Relaxed structures from a DFT study of the reaction Si* + TaF5(g) → [1 Ta in Si's place, with 1 F adsorbed]* + SiF4(g) at a top Si atom (originally bonded to 4 O) on amorphous SiO2 with 1.4 free OH per nm²

They can include metastable forms and reference structures, such as a clean host or a free molecule. Learned potentials proposed many of the starting structures, and made any amorphous part.

A slab (FH8O58Si28Ta), relaxed in r2SCAN+rVV10 with the first 34 atoms held:
96
Lattice="12.0481 0 0 -0.1842 12.0409 0 0 0 30" pbc="T T F"
H 6.495 8.504 6
H 1.397 2.37 6.221
H 5.891 4.253 6.189
H 11.44 11.547 6.235
O 0.269 11.591 6.618
O 0.771 2.226 6.933
O 8.161 3.645 7.092
H 10.633 4.226 7.212
Si 6.606 3.958 7.436
Si 6.571 8.685 7.449
Si 0.771 0.764 7.654
O 7.192 10.182 7.744
H 2.94 4.14 7.884
Si 9.444 3.98 8.027
O 5.941 2.668 8.148
O 7.549 7.546 8.092
O 5.076 8.57 8.086
O 2.237 0.405 8.21
O 6.488 5.182 8.481
O 9.145 0.083 8.704
O 11.695 0.874 8.784
O 9.067 5.368 8.81
O 3.884 10.753 8.875
O 9.703 2.679 8.951
Si 7.654 6.183 8.968
Si 7.948 10.878 9.001
Si 3.326 0.06 9.346
Si 10.2 1.178 9.301
Si 4.285 9.267 9.312
O 8.806 9.659 9.647
O 2.968 8.441 9.835
O 6.863 11.426 10.101
O 5.329 9.28 10.562
O 2.308 11.819 10.685
Si 3.053 4.291 9.37
O 3.11 5.886 9.532
O 4.473 1.138 9.642
Si 5.375 2.458 9.628
O 4.422 3.692 10.027
O 1.825 3.659 10.236
O 6.713 2.358 10.537
O 7.332 6.414 10.534
Si 2.855 7.039 10.609
O 10.402 1.08 10.878
O 1.396 6.784 11.284
Si 9.124 9.452 11.26
O 9.126 3.194 11.635
O 10.573 10.044 11.65
O 4.087 7.113 11.67
Si 7.068 11.541 11.7
Si 7.706 2.45 11.78
O 11.791 3.219 11.766
Si 1.359 3.358 11.77
O 8.977 7.925 11.782
Si 10.484 2.304 11.946
Si 7.651 6.991 12.011
Si 5.013 8.43 11.95
O 7.99 10.29 12.076
Si 2.006 0.304 12.152
O 8.16 0.853 12.156
O 2.027 1.945 12.24
O 0.301 11.861 12.441
O 6.423 7.924 12.525
O 5.764 11.814 12.61
O 1.722 4.657 12.724
Si 1.2 6.222 12.806
O 4.217 9.403 12.944
Si 11.293 10.735 12.945
O 6.884 2.995 13.015
O 7.828 5.816 13.102
O 2.826 11.696 13.248
O 10.379 1.595 13.36
O 11.76 6.183 13.496
O 0.15 9.567 13.634
O 1.943 7.402 13.658
Si 9.168 0.564 13.948
O 10.078 11.303 13.916
Si 3.591 10.464 13.987
Si 6.024 12.012 14.263
O 7.616 11.639 14.394
Si 1.254 8.672 14.456
Si 7.163 2.632 14.585
Si 7.883 5.517 14.724
O 8.57 1.87 14.831
O 6.01 1.49 14.857
O 2.485 9.655 14.876
O 4.837 11.073 14.865
O 9.48 5.478 15.041
O 7.183 4.117 15.22
Ta 11.003 6.62 15.198
O 9.736 8.058 15.205
H 10.041 8.973 15.245
O 7.13 6.674 15.557
H 7.593 7.519 15.572
O 0.358 7.942 15.584
F 11.558 5.701 16.713

A slab (FH8O58Si28Ta), relaxed in r2SCAN+rVV10 with the first 34 atoms held:
96
Lattice="12.0481 0 0 -0.1842 12.0409 0 0 0 30" pbc="T T F"
H 6.495 8.504 6
H 1.397 2.37 6.221
H 5.891 4.253 6.189
H 11.44 11.547 6.235
O 0.269 11.591 6.618
O 0.771 2.226 6.933
O 8.161 3.645 7.092
H 10.633 4.226 7.212
Si 6.606 3.958 7.436
Si 6.571 8.685 7.449
Si 0.771 0.764 7.654
O 7.192 10.182 7.744
H 2.94 4.14 7.884
Si 9.444 3.98 8.027
O 5.941 2.668 8.148
O 7.549 7.546 8.092
O 5.076 8.57 8.086
O 2.237 0.405 8.21
O 6.488 5.182 8.481
O 9.145 0.083 8.704
O 11.695 0.874 8.784
O 9.067 5.368 8.81
O 3.884 10.753 8.875
O 9.703 2.679 8.951
Si 7.654 6.183 8.968
Si 7.948 10.878 9.001
Si 3.326 0.06 9.346
Si 10.2 1.178 9.301
Si 4.285 9.267 9.312
O 8.806 9.659 9.647
O 2.968 8.441 9.835
O 6.863 11.426 10.101
O 5.329 9.28 10.562
O 2.308 11.819 10.685
Si 3.047 4.294 9.368
O 3.105 5.888 9.528
O 4.472 1.14 9.64
Si 5.369 2.463 9.627
O 4.417 3.696 10.025
O 1.822 3.659 10.236
O 6.697 2.373 10.55
O 7.329 6.41 10.533
Si 2.849 7.039 10.607
O 10.402 1.081 10.879
O 1.389 6.784 11.278
Si 9.127 9.456 11.263
O 9.123 3.202 11.617
O 4.084 7.111 11.666
O 10.576 10.035 11.664
Si 7.07 11.545 11.699
Si 7.707 2.453 11.778
O 11.785 3.224 11.758
Si 1.353 3.36 11.769
O 8.973 7.927 11.782
Si 10.479 2.312 11.939
Si 5.01 8.428 11.947
Si 7.65 6.995 12.004
O 8.154 0.859 12.147
O 7.989 10.292 12.075
Si 2 0.3 12.153
O 2.017 1.943 12.241
O 0.302 11.849 12.449
O 6.417 7.912 12.526
O 5.763 11.816 12.607
O 1.711 4.66 12.723
Si 1.189 6.228 12.803
O 4.223 9.404 12.943
O 6.916 3.003 13.035
Si 11.296 10.719 12.967
O 7.842 5.817 13.095
O 2.829 11.696 13.248
O 10.361 1.622 13.362
O 11.755 6.212 13.497
O 1.962 7.398 13.645
O 0.171 9.556 13.638
O 10.087 11.324 13.911
Si 9.182 0.562 13.959
Si 3.594 10.464 13.984
Si 6.027 12.009 14.258
O 7.618 11.643 14.384
Si 1.271 8.662 14.456
Si 7.18 2.614 14.599
Si 7.955 5.463 14.686
O 6.013 1.488 14.859
O 8.58 1.855 14.869
O 2.502 9.646 14.881
O 4.841 11.072 14.865
O 9.534 5.404 15.007
O 7.201 4.109 15.24
Ta 11.024 6.628 15.233
O 9.804 8.053 15.336
H 8.846 7.915 15.439
O 7.292 6.739 15.47
O 0.415 7.903 15.595
H 6.768 6.571 16.255
F 11.521 5.691 16.759

A slab (FH8O58Si28Ta), relaxed in r2SCAN+rVV10 with the first 34 atoms held:
96
Lattice="12.0481 0 0 -0.1842 12.0409 0 0 0 30" pbc="T T F"
H 6.495 8.504 6
H 1.397 2.37 6.221
H 5.891 4.253 6.189
H 11.44 11.547 6.235
O 0.269 11.591 6.618
O 0.771 2.226 6.933
O 8.161 3.645 7.092
H 10.633 4.226 7.212
Si 6.606 3.958 7.436
Si 6.571 8.685 7.449
Si 0.771 0.764 7.654
O 7.192 10.182 7.744
H 2.94 4.14 7.884
Si 9.444 3.98 8.027
O 5.941 2.668 8.148
O 7.549 7.546 8.092
O 5.076 8.57 8.086
O 2.237 0.405 8.21
O 6.488 5.182 8.481
O 9.145 0.083 8.704
O 11.695 0.874 8.784
O 9.067 5.368 8.81
O 3.884 10.753 8.875
O 9.703 2.679 8.951
Si 7.654 6.183 8.968
Si 7.948 10.878 9.001
Si 3.326 0.06 9.346
Si 10.2 1.178 9.301
Si 4.285 9.267 9.312
O 8.806 9.659 9.647
O 2.968 8.441 9.835
O 6.863 11.426 10.101
O 5.329 9.28 10.562
O 2.308 11.819 10.685
Si 3.054 4.291 9.368
O 3.116 5.886 9.526
O 4.473 1.138 9.64
Si 5.374 2.458 9.628
O 4.423 3.692 10.027
O 1.827 3.66 10.235
O 6.709 2.36 10.539
O 7.33 6.414 10.534
Si 2.859 7.037 10.604
O 10.403 1.084 10.879
O 1.4 6.778 11.276
Si 9.123 9.454 11.262
O 9.124 3.202 11.621
O 4.089 7.112 11.668
O 10.572 10.037 11.654
Si 7.067 11.545 11.7
Si 7.707 2.454 11.778
O 11.789 3.227 11.758
Si 1.358 3.356 11.767
O 8.973 7.927 11.789
Si 10.482 2.314 11.942
Si 5.011 8.431 11.949
Si 7.647 6.993 12.01
O 7.986 10.29 12.074
Si 1.999 0.299 12.152
O 8.159 0.858 12.154
O 2.02 1.941 12.239
O 0.298 11.851 12.444
O 6.42 7.923 12.529
O 5.759 11.819 12.604
O 1.727 4.653 12.723
Si 1.207 6.218 12.797
O 4.215 9.402 12.944
O 6.894 3.003 13.018
Si 11.286 10.726 12.956
O 7.828 5.825 13.109
O 2.822 11.694 13.248
O 10.368 1.622 13.363
O 11.76 6.184 13.475
O 0.155 9.556 13.628
O 1.947 7.396 13.653
Si 9.168 0.57 13.945
O 10.074 11.325 13.898
Si 3.587 10.463 13.986
Si 6.02 12.017 14.257
O 7.609 11.646 14.385
Si 1.253 8.667 14.453
Si 7.165 2.631 14.587
Si 7.886 5.513 14.725
O 8.567 1.868 14.843
O 6.003 1.495 14.852
O 2.487 9.647 14.878
O 4.834 11.075 14.862
O 9.484 5.468 15.032
O 7.184 4.116 15.227
Ta 11.018 6.597 15.185
F 9.805 8.041 15.294
H 7.491 7.547 15.527
O 7.126 6.659 15.571
O 0.38 7.915 15.587
O 11.639 5.586 16.647
H 0.372 5.865 17.134

A slab (FH8O58Si28Ta), relaxed in r2SCAN+rVV10 with the first 34 atoms held:
96
Lattice="12.0481 0 0 -0.1842 12.0409 0 0 0 30" pbc="T T F"
H 6.495 8.504 6
H 1.397 2.37 6.221
H 5.891 4.253 6.189
H 11.44 11.547 6.235
O 0.269 11.591 6.618
O 0.771 2.226 6.933
O 8.161 3.645 7.092
H 10.633 4.226 7.212
Si 6.606 3.958 7.436
Si 6.571 8.685 7.449
Si 0.771 0.764 7.654
O 7.192 10.182 7.744
H 2.94 4.14 7.884
Si 9.444 3.98 8.027
O 5.941 2.668 8.148
O 7.549 7.546 8.092
O 5.076 8.57 8.086
O 2.237 0.405 8.21
O 6.488 5.182 8.481
O 9.145 0.083 8.704
O 11.695 0.874 8.784
O 9.067 5.368 8.81
O 3.884 10.753 8.875
O 9.703 2.679 8.951
Si 7.654 6.183 8.968
Si 7.948 10.878 9.001
Si 3.326 0.06 9.346
Si 10.2 1.178 9.301
Si 4.285 9.267 9.312
O 8.806 9.659 9.647
O 2.968 8.441 9.835
O 6.863 11.426 10.101
O 5.329 9.28 10.562
O 2.308 11.819 10.685
Si 2.976 4.303 9.362
O 3.042 5.897 9.53
O 4.476 1.147 9.649
Si 5.337 2.505 9.63
O 4.338 3.705 10.003
O 1.748 3.677 10.239
O 7.353 6.413 10.541
O 6.602 2.608 10.625
Si 2.849 7.049 10.617
O 10.476 1.099 10.872
O 1.405 6.819 11.33
Si 9.118 9.488 11.284
O 9.149 3.243 11.556
O 4.098 7.116 11.663
Si 7.089 11.599 11.678
Si 7.726 2.489 11.751
Si 1.352 3.363 11.792
O 8.984 7.952 11.8
O 10.541 10.097 11.766
O 8.136 0.914 11.87
Si 10.456 2.32 11.93
O 11.79 3.214 11.883
Si 5.033 8.428 11.946
Si 7.676 6.991 12.015
O 7.97 10.316 12.081
Si 2.036 0.31 12.162
O 2.053 1.953 12.233
O 6.435 7.905 12.534
O 0.34 11.867 12.507
O 5.807 11.879 12.632
O 1.755 4.663 12.735
Si 1.254 6.233 12.844
O 4.273 9.414 12.955
Si 11.352 10.73 13.041
O 7.868 5.826 13.124
O 7.151 2.919 13.165
O 2.886 11.715 13.244
O 10.243 1.614 13.347
O 11.821 6.218 13.545
O 0.242 9.535 13.629
O 2.032 7.388 13.704
Si 3.663 10.492 13.987
O 10.26 11.348 14.134
Si 9.33 0.546 14.21
Si 6.285 0.015 14.262
O 7.717 11.695 14.316
Si 1.346 8.676 14.483
Si 7.376 2.585 14.739
Si 7.943 5.52 14.744
O 2.568 9.678 14.891
O 4.919 11.102 14.864
O 6.161 1.488 14.968
O 9.537 5.562 15.057
O 8.739 1.784 15.182
Ta 11.074 6.675 15.242
O 7.358 4.095 15.318
F 9.893 8.141 15.328
H 7.277 7.552 15.383
O 7.103 6.627 15.569
O 0.473 7.958 15.637
O 11.646 5.678 16.735
H 0.38 5.956 17.222
